## (100) intermetallic Nb8Co surface [I4/mmm, no. 139], 9.6 Å thick
DFT (r2SCAN) results
total magnetic moment per atom: 0.25 μB per atom

## Ru2CoCu [P-6m2], (11-20) surface, 7.8 Å film
HSEsol results
total magnetic moment per atom: 1.24 μB per atom

## lutetium scandium iridium oxide (Lu4Sc2IrO12) [P1, no. 1]
mBEEF results
total magnetic moment per atom: 0.16 μB per atom

## inverse Heusler Mn2CoAl [F-43m]
hybrid DFT (HSE06) results
remark: doubtful
total magnetic moment per atom: 0.49 μB per atom
lab value: saturation moment per atom = 0.5 μB (inverse Heusler)

## Hf2VSnS8 [P2/m]
DFT (r2SCAN) results
total magnetic moment per atom: 0.08 μB per atom

## (10-10) intermetallic Fe2Rh3Cu surface [P-3m1, no. 164], 10.8 Å thick
DFT-PBEsol results
remark: doubtful: the cell's symmetry or starting geometry may have kept it from a lower structure
total magnetic moment per atom: 1.44 μB per atom

## (100) VLuO3 perovskite surface, 8.3 Å thick
DFT (r2SCAN) results
total magnetic moment per atom: 0.40 μB per atom

## Ti2WCo3Ge3 [Amm2], (010) surface, 10.5 Å film
DFT-PBEsol results
total magnetic moment per atom: 0.15 μB per atom

## indium cadmium titanium chloride (InCdTiCl6) [P312, no. 149]
HSEsol results
total magnetic moment per atom: 0.11 μB per atom

## (110) intermetallic ScTi2Co3 surface [P4/mmm, no. 123], 8.4 Å thick
DFT (r2SCAN) results
remark: doubtful
total magnetic moment per atom: 0.17 μB per atom

## BiMnSe3 [P21/m], (010) surface, 12.7 Å film
DFT (LDA) results
total magnetic moment per atom: 0.59 μB per atom

## intermetallic FeRh2Co [I-4m2, no. 119]
hybrid DFT (HSE06) results
total magnetic moment per atom: 1.74 μB per atom

## NiPd2CoFe3Mn [C2/m, no. 12]
BEEF-vdW results
total magnetic moment per atom: 1.81 μB per atom

## titanium vanadium germanide (TiVGe) [P4/nmm, no. 129], (001) facet, 14.0 Å thick
DFT-PBEsol results
total magnetic moment per atom: 0.17 μB per atom

## (110) intermetallic NbCr surface [Pm-3m, no. 221], 4.3 Å thick
DFT-PBEsol results
total magnetic moment per atom: 0.66 μB per atom

## lithium manganese fluoride (LiMnF4) [P2_1/c, no. 14], (001) facet, 13.1 Å thick
DFT (r2SCAN) results
total magnetic moment per atom: 0.67 μB per atom